Relaxed structures from a DFT study of these cases:
- the reaction Hf(dmae)2* + Cl* + Hdmae(g) → Hf(dmae)3* + HCl(g) (dmae = 2-dimethylaminoethoxide) at a top Hf atom (originally bonded to 4 O and 3 Cl) on chlorinated monoclinic HfO2(-111), with 9.2 Cl per nm²
- the reaction Hf(dmae)3* + Cl* → Hf vacancy + HfCl(dmae)3(g) (dmae = 2-dimethylaminoethoxide) at a top Hf atom (originally bonded to 4 O and 3 Cl) on chlorinated monoclinic HfO2(-111), with 9.2 Cl per nm²
- the reaction Hf* + 4 Cl* → Hf vacancy + HfCl4(g) at a top Hf atom (originally bonded to 4 O and 3 Cl) on chlorinated monoclinic HfO2(-111), with 9.2 Cl per nm²
- the reaction Hf* + 4 Cl* + 3 Hdmae(g) → Hf vacancy + HfCl(dmae)3(g) + 3 HCl(g) (dmae = 2-dimethylaminoethoxide) at a top Hf atom (originally bonded to 4 O and 3 Cl) on chlorinated monoclinic HfO2(-111), with 9.2 Cl per nm²
- a top Hf atom (originally bonded to 4 O and 3 Cl) carrying 2 dmae (the surface has 2 Cl fewer; dmae = 2-dimethylaminoethoxide) on chlorinated monoclinic HfO2(-111), with 9.2 Cl per nm²
- a top Hf atom (originally bonded to 4 O and 3 Cl) carrying 3 dmae (the surface has 3 Cl fewer; dmae = 2-dimethylaminoethoxide) on chlorinated monoclinic HfO2(-111), with 9.2 Cl per nm²

They can include metastable forms and reference structures, such as a clean host or a free molecule. Learned potentials proposed many of the starting structures, and made any amorphous part.

A slab (C12Cl21H30Hf36N3O63), relaxed in r2SCAN+rVV10 with the first 42 atoms held:
165
Lattice="11.8704 0 0 -4.9449 11.0328 0 0 0 30" pbc="T T F"
Cl 4.511 2.11 6
Cl -1.092 5.788 6.001
Cl 5.171 9.465 6
Cl -0.351 2.509 6.469
Cl 5.913 6.187 6.468
Cl 0.31 9.863 6.469
Cl 7.944 3.608 6.684
Cl 2.34 7.286 6.684
Cl -3.265 10.963 6.684
Cl 7.888 0.628 6.99
Cl 2.283 4.305 6.99
Cl -3.322 7.982 6.99
O 10.39 0.469 8.192
Hf 9.594 2.335 8.177
O 4.785 4.146 8.191
Hf 3.989 6.012 8.177
O -0.821 7.824 8.192
Hf -1.616 9.69 8.177
Hf 3.752 2.41 8.281
Hf -1.853 6.087 8.281
Hf 4.413 9.765 8.281
O 4.139 0.48 8.472
O -1.466 4.158 8.473
O 4.799 7.835 8.473
Hf 6.124 0.074 8.667
Hf 0.519 3.752 8.666
Hf 6.784 7.429 8.666
O 1.78 2.051 8.759
O 8.045 5.729 8.76
O 2.44 9.406 8.759
Hf 0.452 0.42 8.874
Hf 6.717 4.098 8.874
Hf 1.112 7.775 8.874
O 5.896 2.092 9.122
O 0.29 5.77 9.121
O 6.556 9.447 9.121
O -0.585 2.196 9.509
O 5.681 5.873 9.509
O 0.076 9.551 9.509
O 8.383 2.891 9.671
O 2.777 6.569 9.671
O -2.828 10.246 9.671
O 3.758 2.923 10.392
O -1.867 6.599 10.379
O 4.442 10.28 10.41
O 6.633 0.2 10.749
O 1.01 3.843 10.739
O 7.273 7.544 10.751
O 0.251 0.302 11.006
O 6.497 3.963 10.967
O 0.878 7.649 10.997
Hf 5.446 2.022 11.263
Hf -0.176 5.7 11.276
Hf 6.099 9.379 11.304
O 4.196 0.412 11.466
O -1.417 4.08 11.483
Hf 5.957 5.973 11.544
O 4.859 7.756 11.468
Hf -0.257 2.316 11.633
Hf 0.401 9.663 11.632
Hf 8.532 3.446 11.671
Hf 2.896 7.168 11.724
Hf -2.674 10.839 11.682
O 9.681 1.68 11.836
O 4.056 5.375 11.791
O -1.553 9.055 11.819
Hf 8.419 0.061 11.993
Hf 2.831 3.769 12.004
Hf -2.775 7.442 11.97
O 7.941 5.503 12.322
O 2.446 9.203 12.275
O 1.777 1.858 12.372
O 7.258 1.939 12.521
O 1.577 5.564 12.453
O -3.979 9.273 12.542
O 4.541 2.857 12.845
O -1.162 6.51 12.877
O 5.164 10.151 12.944
O 0.493 10.128 13.611
O -0.168 2.753 13.673
O 8.904 3.594 13.784
O 3.033 7.246 13.76
O -2.388 10.946 13.773
Cl 5.671 6.509 14.08
O -3.246 7.325 14.12
O 3.078 11.017 14.134
O 2.723 3.959 14.197
Hf 7.859 5.329 14.376
Hf 2.207 9.01 14.439
Hf 1.434 1.619 14.459
Hf 7.641 2.001 14.649
Hf 1.833 5.781 14.598
Hf -3.445 9.35 14.622
O 0.186 0.029 14.718
O 6.529 3.834 14.651
O 0.766 7.572 14.718
Hf 4.585 3.161 14.929
O 5.739 1.424 15.038
O -0.009 5.11 14.964
Hf -1.157 6.945 15.024
O -1.513 8.954 14.961
Hf 5.07 10.665 15.001
O 9.709 1.578 15.084
Hf -0.66 10.904 15.096
Hf -1.36 3.555 15.162
O 3.277 1.675 15.263
O 9.451 5.308 15.529
O 3.869 9.062 15.652
Cl 6.815 8.453 16.226
Cl 0.548 2.703 16.627
Cl 1.048 9.94 16.614
Cl 2.768 6.226 16.78
Cl 8.293 3.017 16.945
Cl -2.598 10.61 16.894
O 5.026 10.659 17.147
Cl 4.597 3.538 17.292
H 6.29 5.49 17.402
Cl -1.075 7.13 17.453
Hf 4.411 8.656 17.684
H 10.261 1.512 17.931
H -0.191 0.449 17.966
C 10.596 0.488 18.098
H 7.356 6.67 18.186
C 6.393 6.15 18.272
O 5.342 7.081 18.267
O 2.814 8.805 18.698
H 7.404 9.534 18.666
H 7.052 0.236 18.852
H 1.3 7.463 18.998
H 0.155 9.586 19.176
H 6.924 4.359 19.331
H 5.497 0.901 19.377
C 10.186 0.03 19.471
C 6.37 5.295 19.524
C 1.824 8.258 19.539
H 9.118 0.199 19.621
C 6.928 9.316 19.619
N 5.478 9.611 19.582
C 6.479 0.537 19.728
H 5.331 5.021 19.718
H 8.732 6.462 19.754
H 7.05 8.262 19.862
C 0.806 9.285 20.008
H 10.74 0.574 20.248
H 6.992 1.37 20.216
H 2.316 7.815 20.413
H 7.405 9.923 20.399
H 8.781 4.996 20.749
N 6.901 5.996 20.691
C 8.356 6.014 20.675
H 0.167 8.765 20.728
N 1.411 10.453 20.659
H 4.963 8.02 20.849
C 4.882 9.107 20.836
H 3.841 9.423 20.897
H 8.727 6.604 21.515
H 4.556 0.136 21.563
H 5.436 9.512 21.691
C 0.644 10.872 21.82
C 6.425 5.389 21.92
H 6.741 4.334 22.02
H 5.335 5.422 21.952
H 6.076 0.696 22.29
H 0.598 10.062 22.55
H 6.815 5.939 22.779

A slab (C12Cl21H30Hf36N3O63), relaxed in r2SCAN+rVV10 with the first 42 atoms held:
165
Lattice="11.8704 0 0 -4.9449 11.0328 0 0 0 30" pbc="T T F"
Cl 4.511 2.11 6
Cl -1.092 5.788 6.001
Cl 5.171 9.465 6
Cl -0.351 2.509 6.469
Cl 5.913 6.187 6.468
Cl 0.31 9.863 6.469
Cl 7.944 3.608 6.684
Cl 2.34 7.286 6.684
Cl -3.265 10.963 6.684
Cl 7.888 0.628 6.99
Cl 2.283 4.305 6.99
Cl -3.322 7.982 6.99
O 10.39 0.469 8.192
Hf 9.594 2.335 8.177
O 4.785 4.146 8.191
Hf 3.989 6.012 8.177
O -0.821 7.824 8.192
Hf -1.616 9.69 8.177
Hf 3.752 2.41 8.281
Hf -1.853 6.087 8.281
Hf 4.413 9.765 8.281
O 4.139 0.48 8.472
O -1.466 4.158 8.473
O 4.799 7.835 8.473
Hf 6.124 0.074 8.667
Hf 0.519 3.752 8.666
Hf 6.784 7.429 8.666
O 1.78 2.051 8.759
O 8.045 5.729 8.76
O 2.44 9.406 8.759
Hf 0.452 0.42 8.874
Hf 6.717 4.098 8.874
Hf 1.112 7.775 8.874
O 5.896 2.092 9.122
O 0.29 5.77 9.121
O 6.556 9.447 9.121
O -0.585 2.196 9.509
O 5.681 5.873 9.509
O 0.076 9.551 9.509
O 8.383 2.891 9.671
O 2.777 6.569 9.671
O -2.828 10.246 9.671
O 3.772 2.906 10.354
O -1.876 6.596 10.416
O 4.449 10.294 10.422
O 6.63 0.189 10.737
O 0.995 3.859 10.726
O 7.284 7.553 10.77
O 0.231 0.268 10.997
O 6.493 3.969 10.969
O 0.886 7.656 10.992
Hf 5.482 1.995 11.229
Hf -0.204 5.714 11.279
Hf 6.09 9.382 11.331
O 4.85 7.762 11.409
O 4.208 0.404 11.491
O -1.423 4.086 11.51
Hf -0.271 2.287 11.595
Hf 5.993 5.969 11.562
Hf 0.392 9.653 11.639
Hf 8.502 3.49 11.737
Hf 2.923 7.193 11.696
Hf -2.673 10.807 11.676
O 4.056 5.368 11.821
O -1.555 9.038 11.83
O 9.679 1.699 11.88
Hf 2.793 3.768 11.892
Hf 8.42 0.09 12
Hf -2.797 7.402 12.052
O 1.783 1.81 12.272
O 2.451 9.219 12.273
O 7.939 5.512 12.385
O 1.597 5.594 12.441
O 7.231 1.942 12.48
O -3.958 9.272 12.592
O 4.51 2.86 12.79
O -1.103 6.547 12.917
O 5.161 10.159 12.982
O -0.129 2.765 13.588
O 0.492 10.04 13.652
O 3.067 7.282 13.757
O -2.332 10.991 13.805
O 8.827 3.582 13.862
O 2.526 3.735 14.007
Cl 5.745 6.652 13.957
O 8.051 0.05 14.124
O -3.213 7.313 14.231
Hf 1.525 1.701 14.393
Hf 2.209 9.027 14.426
Hf 1.928 5.723 14.489
O 6.454 3.809 14.645
O 0.222 0.142 14.682
Hf 7.606 2.004 14.712
Hf 4.535 3.146 14.733
Hf 7.803 5.371 14.665
Hf -3.448 9.371 14.668
O 5.644 1.395 14.875
O 0.11 5.114 14.918
O 0.921 7.502 14.941
Hf -1.263 3.545 15.031
O -1.487 8.935 14.982
Hf -1.08 6.919 15.078
Hf 5.103 10.738 15.054
Hf -0.689 10.9 15.118
O 9.713 1.679 15.234
O 3.282 1.727 15.451
O -2.266 5.233 15.534
O 3.689 9.285 15.792
Cl 6.526 8.715 16.043
Cl 3.704 5.14 16.206
Cl 0.575 2.741 16.587
Cl 0.982 9.92 16.699
Cl 7.059 5.735 16.94
Cl -2.607 10.515 16.939
Cl 7.534 2.22 17.142
O 4.994 10.87 17.235
Cl -0.916 7.051 17.505
Hf 3.557 9.469 17.902
H -0.081 0.371 17.955
H 10.539 1.62 18.079
C 10.733 0.55 18.173
O 3.375 7.622 18.354
H 2.053 6.072 18.451
H 6.931 9.249 18.505
H 4.494 5.348 18.699
H 5.749 0.596 18.97
C 2.794 6.568 19.089
O 2.449 10.423 19.127
H 6.161 7.854 19.29
H 0 9.333 19.252
C 6.409 8.91 19.394
C 3.82 5.541 19.535
C 10.367 0.102 19.578
N 5.16 9.678 19.596
C 1.297 10.973 19.697
H 3.291 4.594 19.758
H 6.408 5.238 19.82
H 9.448 0.593 19.901
H 2.253 6.993 19.943
C 0.306 9.906 20.131
H 11.169 0.354 20.282
H -0.231 7.364 20.276
H 7.065 9.044 20.262
H 6.54 0.574 20.541
H -0.6 10.424 20.511
N 4.635 5.962 20.668
C 5.849 5.167 20.754
H 5.637 4.099 20.947
H 4.495 8.202 20.915
C 4.597 9.287 20.906
H 3.627 9.756 21.043
N 0.828 8.965 21.112
C -0.077 7.835 21.247
H 6.478 5.538 21.567
H -1.065 8.136 21.643
H 5.285 9.593 21.704
C 3.897 5.9 21.915
H 3.003 6.525 21.863
H 0.35 7.1 21.934
H 3.584 4.869 22.163
H 1.76 10.407 22.325
C 1.048 9.586 22.404
H 4.52 6.271 22.732
H 0.113 9.987 22.84
H 1.458 8.85 23.098

A molecule (C12ClH30HfN3O3), relaxed in r2SCAN+rVV10:
50
C12ClH30HfN3O3
Hf -0.159 -0.101 0.63
Cl -1.908 0.509 2.266
O 1.353 0.15 1.882
C 2.483 -0.638 2.097
C 2.442 -1.845 1.165
N 1.932 -1.413 -0.145
C 2.894 -0.537 -0.818
C 1.667 -2.572 -0.997
H 2.526 -0.988 3.137
H 3.392 -0.042 1.926
H 1.733 -2.58 1.548
H 3.432 -2.317 1.072
H 3.858 -1.046 -0.958
H 3.055 0.365 -0.23
H 2.492 -0.253 -1.788
H 2.588 -3.139 -1.195
H 0.941 -3.215 -0.504
H 1.26 -2.227 -1.949
O 0.174 0.679 -1.192
C 0.677 1.937 -1.523
C 1.036 2.697 -0.252
N -0.011 2.474 0.754
C 0.413 3.008 2.052
C -1.255 3.138 0.351
H -0.063 2.498 -2.112
H 1.575 1.856 -2.153
H 1.182 3.771 -0.451
H 1.964 2.3 0.166
H -0.356 2.788 2.79
H 1.335 2.518 2.356
H 0.566 4.095 1.995
H -2.008 2.968 1.117
H -1.096 4.219 0.225
H -1.616 2.724 -0.588
O -0.589 -2.035 0.848
C -1.761 -2.747 0.612
C -2.858 -1.81 0.102
N -2.247 -0.782 -0.754
C -1.809 -1.374 -2.022
C -3.202 0.29 -1.03
H -1.569 -3.548 -0.121
H -2.114 -3.238 1.528
H -3.635 -2.367 -0.444
H -3.319 -1.294 0.943
H -1.101 -2.178 -1.828
H -1.311 -0.613 -2.619
H -2.665 -1.784 -2.577
H -2.723 1.033 -1.671
H -3.501 0.759 -0.093
H -4.094 -0.091 -1.548

A molecule (C12ClH30HfN3O3), relaxed in r2SCAN+rVV10:
50
C12ClH30HfN3O3
Hf 0.456 0.318 -0.359
Cl 2.771 -0.401 -0.854
O -1.26 -0.406 0.355
C -1.985 -1.517 -0.071
C -1.431 -1.991 -1.406
N 0.04 -1.992 -1.35
C 0.514 -3.087 -0.499
C 0.59 -2.182 -2.7
H -3.049 -1.269 -0.193
H -1.94 -2.32 0.681
H -1.717 -1.283 -2.188
H -1.819 -2.984 -1.683
H 0.223 -4.061 -0.917
H 0.088 -2.993 0.497
H 1.598 -3.033 -0.428
H 0.257 -3.142 -3.117
H 0.266 -1.361 -3.335
H 1.676 -2.163 -2.644
O 1.007 1.733 0.916
C 1.711 1.748 2.116
C 2.304 0.381 2.401
N 1.337 -0.686 2.089
C 0.19 -0.628 2.998
C 2.03 -1.964 2.264
H 2.525 2.484 2.082
H 1.041 2.058 2.933
H 3.167 0.218 1.756
H 2.631 0.31 3.452
H -0.355 0.303 2.858
H -0.493 -1.445 2.767
H 0.509 -0.712 4.048
H 2.82 -2.048 1.519
H 2.472 -2.037 3.268
H 1.333 -2.791 2.144
O 0.172 0.75 -2.283
C -0.821 1.502 -2.903
C -1.834 1.941 -1.853
N -1.093 2.312 -0.643
C -0.31 3.533 -0.874
C -1.996 2.522 0.488
H -1.333 0.916 -3.681
H -0.382 2.373 -3.41
H -2.482 1.102 -1.585
H -2.467 2.768 -2.211
H 0.451 3.353 -1.632
H 0.192 3.804 0.05
H -0.961 4.355 -1.202
H -2.668 3.372 0.309
H -2.578 1.618 0.654
H -1.397 2.721 1.376
